DFT results

With PBEsol, we obtain for cesium rubidium aluminum fluoride (Cs₂RbAlF₆) in R-3 (lattice fixed to that of Cs₂RbRhF₆) a lowest Γ-point phonon frequency excluding acoustic modes (imaginary reported as negative) of 33.21 cm^-1, an average high-frequency dielectric constant of 2.224, a long-wavelength index of refraction (isotropic average) of 1.491 and a birefringence (n_e − n_o) of 0.001.
With PBEsol, we obtain for Hf3ZrCN3 in Pmmm a D(E) averaged from about 0.2 eV below to about 0.2 eV above E_F of 0.297 states/eV per atom, an arithmetic mean of the Voigt and Reuss shear moduli of 181.0 GPa, a polycrystalline Young's modulus (Hill) of 444.3 GPa, a Poisson's ratio from the Hill-averaged bulk and shear moduli of 0.227, a longitudinal sound velocity v_l (polycrystalline) of 6.522 km/s and an isotropic aggregate V_S of 3.874 km/s.
With HSE06, we obtain for Ta5Au in P2/m a theoretical VBM–CBM gap of 0.0 eV.
With HSEsol, we obtain for SrMg in Pmma a volume of 36 Å³ per atom.
With GLLB-SC, we obtain for Ba₃STe₂ in P-3m1 an electron effective mass m* of 0.41 m0.
With AM05, we obtain for the Mo-Ni-Al compound MoNiAl₂ in Fm-3m ((001) plane strained biaxially by +2%) a D(E) averaged from about 0.2 eV below to about 0.2 eV above E_F of 0.889 states/eV per atom, an average v_F of 3.612 10⁵ m/s and a mean in-plane stress (negative in compression) of 3.993 GPa.
Calculations on hafnium rhodium phosphide (HfRhP) in P-62m (lattice fixed to that of TaRhP) with LDA yield a D(E) averaged from about 0.2 eV below to about 0.2 eV above E_F of 0.495 states/eV per atom.
Calculations on CdGaSbSe in R3m with SevenNet-l3i5 (machine-learned potential) yield a lowest Γ-point phonon frequency excluding acoustic modes (imaginary reported as negative) of 39.26 cm^-1.
Calculations on CdZn4O5 in I4/mmm with PBEsol (remark: without LO-TO splitting) yield a maximum zone-center phonon frequency (no LO-TO splitting) of 515 cm^-1.
Calculations on lead ruthenium oxide (PbRu₂O₆) in P-31m (lattice fixed to that of PbMn₂O₆) with PBEsol+DMFT yield a theoretical VBM–CBM gap of 0.0 eV.
With r²SCAN, we obtain for GeSi₆C in P-42m (lattice fixed to that of SnSi₆C) a mean nearest-neighbour distance of 2.187 Å and an average of the 4 shortest interatomic distances from the Ge site of 2.406 Å.
Calculations on the Ga-Sc-Au compound GaSc₂Au in Fm-3m with r2SCAN+SOC (remark: doubtful) yield an average v_F of 3.989 10⁵ m/s.